DFT-PBEsol gives WSTe in F-43m an energy of formation of -0.44 eV per atom.
DFT-r2SCAN predicts that Ni₂Y₄SiGe₃ in Cm, #8 (remark: doubtful: it includes the strain energy of another functional's geometry) has an energy of formation of -0.88 eV per atom.
rev-vdW-DF2 predicts that Zn₂Sn₂P₂BiSb in P1, #1 (remark: doubtful: it includes the strain energy of another functional's geometry) has an energy of formation of -0.06 eV per atom.
rVV10 gives In2Al3Ga3Te4S4 in Cm an energy of formation of -0.51 eV per atom.
LAK gives Cr₈Nb₃Ta in P4̄m2, #115 (remark: doubtful: it includes the strain energy of another functional's geometry) an energy of formation of 0.35 eV per atom.
MACE-MPA-0 (machine-learned potential) gives BaPbCu4O4 in I-4m2 an energy of formation of -1.09 eV per atom.
MS0 predicts that HfTaNb2S8 in C2/m (remark: doubtful: it includes the strain energy of another functional's geometry) has an energy of formation of -1.16 eV per atom.
r2SCAN+D3(BJ) gives CaCu4Zn4 in I4/m an energy of formation of -0.08 eV per atom.